{"formula": "trigonal NbSr", "sg": "P-3m1", "xc": "r²SCAN", "remark": "the magnetic order is undecided", "net magnetic moment [μB per atom]": 0.0}
{"formula": "monoclinic Mo2NiPt3", "sg": "Cm", "xc": "r²SCAN", "net magnetic moment [μB per atom]": 0.0}
{"formula": "monoclinic BaIr2O5", "sg": "C2/m", "xc": "r²SCAN", "remark": "the magnetic order is undecided", "net magnetic moment [μB per atom]": 0.0}
{"formula": "cubic dititanium carbide (Ti2C)", "sg": "Pn-3m", "xc": "r²SCAN", "net magnetic moment [μB per atom]": 0.0}
{"formula": "trigonal GeMn2Se6Ta", "sg": "P3", "xc": "r²SCAN+rVV10", "remark": "the magnetic order is undecided", "net magnetic moment [μB per atom]": 0.5}
{"formula": "V3In2Sn5", "sg": "Amm2", "xc": "r²SCAN", "net magnetic moment [μB per atom]": 0.0}
{"formula": "monoclinic Ga2Mg2O5", "sg": "P2/m", "xc": "r²SCAN", "net magnetic moment [μB per atom]": 0.0}
{"formula": "trigonal AgCaI4Li3Se", "sg": "P3m1", "xc": "r²SCAN", "net magnetic moment [μB per atom]": 0.0}
{"formula": "TlNdTe2", "sg": "R-3m", "xc": "r²SCAN+rVV10", "remark": "4f moments left out", "net magnetic moment [μB per atom]": 0.0}
{"formula": "tetragonal CoHfO6Sn", "sg": "P4_2nm", "xc": "r²SCAN+U+rVV10", "net magnetic moment [μB per atom]": 0.0}
{"formula": "trigonal In3ScSe6", "sg": "P-31m", "xc": "r²SCAN+rVV10", "net magnetic moment [μB per atom]": 0.0}
{"formula": "monoclinic Be5CaP4", "sg": "P2/m", "xc": "r²SCAN", "net magnetic moment [μB per atom]": 0.0}
{"formula": "monoclinic Ir2O7Sn", "sg": "P2_1/c", "xc": "r²SCAN+rVV10", "net magnetic moment [μB per atom]": 0.0}
{"formula": "CdZnSb2", "sg": "P21/m", "xc": "r²SCAN", "net magnetic moment [μB per atom]": 0.0}
{"formula": "monoclinic Nb2SSe8V", "sg": "P2_1/m", "xc": "r²SCAN+D4", "net magnetic moment [μB per atom]": 0.0}
{"formula": "orthorhombic Au3La4Ni", "sg": "Pmm2", "xc": "r²SCAN", "net magnetic moment [μB per atom]": 0.0}